InAs (Pa-3), (001) surface plane, t_film = 7.5 Å; r2SCAN (remark: doubtful: the cells may differ in a second way, such as a distortion that only some of them made, so their differences needn't come from the stated change); electron affinity 3.95 eV [measured: InAs (phase not stated): electron affinity 4.9 eV (vacuum-cleaved surface)]
Mg4TeSe3 (R3m), under -3% of biaxial strain in the (0001) plane (on the ordered crystal's own axes); PBE; calculated maximum bandgap in the neighbourhood of the Fermi energy 1.366 eV; calculated ε(lowest unoccupied) − ε(highest occupied) 1.366 eV
HfNCl, substitutional Nb on the Hf site (Nb_Hf) in a sheet, on 1 of 8 sublattice sites; PBE (remark: doubtful); E_vac − EF 4.42 eV
NiAs-type SnCu, neutral Sn vacancy (V_Sn), copper-rich, 32 atoms/cell; r2SCAN (remark: doubtful: it includes the strain energy of another functional's geometry); ΔEf 1.37 eV
ordered TiSe0.5S0.5 (P-6m2), (11-20) surface plane, t_film = 6.6 Å; r2SCAN; density of states within about 0.2 eV of the Fermi energy 0.651 states/eV per atom
Fe2O3 (R-3c); PBE; density of states within about 0.2 eV of the Fermi energy 0.803 states/eV per atom; spin polarization ratio near the Fermi energy -97.27 %; maximum local spin moment 0.938 μB [measured: ordered moment 4.9 μB (hematite, for Fe, bulk)]
Fe3Sn (Fm-3m), (110) surface plane, t_film = 4.2 Å; PBEsol; density of states within about 0.2 eV of the Fermi energy 0.896 states/eV per atom; spin polarization ratio near the Fermi energy -27.39 %; maximum local spin moment 2.412 μB
TiNbSi2 (Immm), substitutional As on the Si site (As_Si), (001) biaxial strain ε∥ = +0.5% (ordered-cell indexing), 6.25% As; PBEsol; density of states within about 0.4 eV of the Fermi energy 0.518 states/eV per atom
ordered In0.5Ga0.5P (P3m1), (11-20) surface plane, t_film = 8.0 Å; HSE06@PBE; VBM depth below vacuum 5.82 eV
A-type Y2O3 (P-3m1), (0001) surface, 11.8 Å film; r2SCAN; VBM depth below vacuum 6.64 eV
ordered ZnSe0.8Te0.2 (I-4m2), (100) surface plane, t_film = 6.1 Å; SevenNet-l3i5 (machine-learned potential); γ_surf 0.35 J/m2
C (Fd-3m), (111) surface plane, 4.1-Å-thick slab passivated with hydrogen; HSE03; calculated energy gap 3.68 eV [measured: bulk C (diamond, Fd-3m): band gap 5.5 eV (300 K)]
BaZrFe4P4 (C2/m), (010) surface plane, t_film = 5.7 Å; PBE (remark: doubtful); density of states within about 0.2 eV of the Fermi energy 0.919 states/eV per atom
hcp Ir, neutral Ir self-interstitial (Ir_i), 36-atom simulation cell, with respect to the elemental phases; PET-OMat-S (machine-learned potential); ΔEf 8.93 eV
Pt2TiAl6 (C2/m), Zn substituting for Al (4-fold site), 1 in 24; PET-MAD-S 1.6 (machine-learned potential); substitutional energy 0.85 eV
Te8Se (C2), (100) surface, 3.7 Å film; HSE06@PBE; electron affinity 3.71 eV